1. intermetallic Ti3MnRh2 [P4/mmm], Mo at the Ti position (Mo_Ti) (14-fold site), 1 out of 12: r²SCAN+SOC substitution energy E_sub 1.67 eV
2. CuWO3F2 [P21/m], Fe substituting for Cu, 1 in 4: DFT (r2SCAN) substitution energy E_sub -1.86 eV
3. magnesium copper germanide (Mg2Cu3Ge) [R-3m], Si at the Ge position (Si_Ge), 1 out of 4: TM (remark: doubtful: it includes the strain energy of another functional's geometry) substitution energy E_sub -0.25 eV
4. TiNi2Al5 [P2/m], Ga substituting for Al (site 3 of 4), 1 in 20: BEEF-vdW (remark: doubtful: it includes the strain energy of another functional's geometry) substitution energy E_sub 0.21 eV
5. Ga2S2Te, As at the Te position (As_Te) in a sheet, 1 out of 12: PET-OMat-S (machine-learned potential) substitution energy E_sub 0.38 eV
6. Mo3Te4 [R-3], Ti substituting for Mo, 1 in 12: AM05 (remark: doubtful: it includes the strain energy of another functional's geometry) substitution energy E_sub -0.63 eV
7. intermetallic SrPdIn4 [P21/m], Ni at the Pd position (Ni_Pd), 1 out of 4: r²SCAN+rVV10 substitution energy E_sub 0.93 eV
8. lanthanum iridium nickel germanide (La2Ir4NiGe3) [P-4m2], Pt at the Ir position (Pt_Ir) (site 2 of 3), 1 out of 12: hybrid DFT (HSE06) substitution energy E_sub -0.19 eV
9. AsGa6N2P3 [P3m1], Te at the As position (Te_As), 1 out of 4: BEEF-vdW (remark: doubtful: it includes the strain energy of another functional's geometry) substitution energy E_sub 0.89 eV
10. Ru3Pt2 [I4/mmm], Ga substituting for Pt, 1 in 10: DFT (LDA) (remark: doubtful: it includes the strain energy of another functional's geometry) substitution energy E_sub -0.48 eV
11. As2BaP [C2/m], S at the P position (S_P), 1 out of 8: DFT (r2SCAN) substitution energy E_sub 0.86 eV
12. Pt2CuAl3 [P-4m2], Ge substituting for Al (next to 4 Pt), 1 in 12: DFT (r2SCAN) substitution energy E_sub 0.87 eV